## In4SeS3 (Pm), N substituting for S (site 1 of 3), 1 in 12
PBE+D4 results
remark: doubtful: it includes the strain energy of another functional's geometry
substitution energy: 3.0 eV

## diamond cubic Si (Fd-3m), B substituting for Si, 1 in 54
PBE results
substitution energy: 0.9 eV

## Al$_{3}$NO$_{3}$ (R$\bar{3}$m), Ge$_{N}$ center, 1 in 4
PBE+D3(BJ) results
substitution energy: 8.9 eV

## NiO (R-3m), F substituting for O, 1 in 14
WC results
remark: doubtful: it includes the strain energy of another functional's geometry
substitution energy: 0.5 eV

## SrB$_{4}$S$_{7}$ (Pmn2$_{1}$), La$_{Sr}$ center, 1 in 4
PBEsol+D3 results
remark: doubtful: it includes the strain energy of another functional's geometry
substitution energy: 1.0 eV

## AgCuIn$_{2}$Te$_{4}$ (I$\bar{4}$), Ge$_{In}$ center (site 1 of 2), 1 in 8
PBEsol results
remark: doubtful: it includes the strain energy of another functional's geometry
substitution energy: 1.1 eV

## delafossite CuInO$_{2}$ (R$\bar{3}$m), Ti$_{In}$ center, 1 in 7
PBEsol results
remark: doubtful: it includes the strain energy of another functional's geometry
substitution energy: -3.0 eV

## Al$_{6}$As$_{5}$Sb (P3m1), Te$_{As}$ center (site 2 of 5), 1 in 20
r2SCAN+D3(BJ) results
remark: doubtful: it includes the strain energy of another functional's geometry
substitution energy: 1.4 eV

## ordered WS$_{0.5}$Se$_{1.5}$ (P3m1), Br$_{S}$ center, 1 in 4
PBE+D3(BJ) results
substitution energy: 1.8 eV

## rutile MgF$_{2}$, Au$_{Mg}$ center, under +1.5% of biaxial strain in the (001) plane, 1 in 8
PET-OMat-S (machine-learned potential) results
substitution energy: 9.0 eV

## HfZr2Se6 (P-1), Ta substituting for Hf, 1 in 4
rev-vdW-DF2 results
remark: doubtful: it includes the strain energy of another functional's geometry
substitution energy: 2.0 eV

## CaZn2As2 (P-3m1), Al substituting for Zn, 1 in 12
PET-OMat-S+D3(BJ) (machine-learned potential) results
substitution energy: 0.2 eV

## Bi$_{2}$Sb$_{2}$Se$_{3}$Te$_{3}$ (R3m), As$_{Te}$ center (site 2 of 3), 1 in 12
BLYP+D3 results
remark: doubtful: it includes the strain energy of another functional's geometry
substitution energy: 0.8 eV

## orthorhombic La$_{2}$Ti$_{2}$O$_{7}$ (Cmc2$_{1}$), Sc$_{Ti}$ center (site 2 of 2), 1 in 8
PBEsol results
substitution energy: 1.9 eV

## CdZn3O4 (R3m), Li substituting for Zn (site 2 of 3), 1 in 12
PBE results
substitution energy: 0.5 eV

## BiSb$_{3}$S$_{3}$Te$_{3}$, Sn$_{Sb}$ center (site 2 of 3) in a sheet, 1 in 6
PBEsol results
substitution energy: 0.0 eV

## Mg$_{17}$La$_{2}$ (P6$_{3}$/mmc), Cd$_{Mg}$ center (12-fold site), 1 in 34
PBE results
substitution energy: -0.4 eV

## B$_{2}$PN (P$\bar{4}$m2), O$_{P}$ center, 1 in 8
PBE results
substitution energy: -2.4 eV

## Mg$_{2}$TiGeO$_{6}$ (R3), Li$_{Mg}$ center (site 1 of 2), 1 in 8
vdW-DF-C09 results
remark: doubtful: it includes the strain energy of another functional's geometry
substitution energy: 3.8 eV

## ScInGa$_{2}$O$_{6}$ (P$\bar{3}$m1), Zn$_{Ga}$ center, 1 in 6
PET-OMat-S (machine-learned potential) results
substitution energy: 2.4 eV

## ordered GaP$_{0.2}$As$_{0.8}$ (I$\bar{4}$), Sn$_{Ga}$ center (next to 3 As and 1 P), 1 in 15
PBE results
remark: doubtful
substitution energy: 1.3 eV

## InGaAl2O6 (indium gallium aluminum oxide) (R3), silicon dopant on an aluminum site (site 2 of 2), 1 in every 8 substituted
PBEsol results
substitution energy: 2.8 eV

## LiPd$_{2}$Sn (Fm$\bar{3}$m), Co$_{Pd}$ center, 1 in 16
PBEsol results
substitution energy: 1.4 eV

## WNbSi4 (C2/m), Re substituting for Nb, 1 in 6
r2SCAN results
remark: doubtful: it includes the strain energy of another functional's geometry
substitution energy: 0.0 eV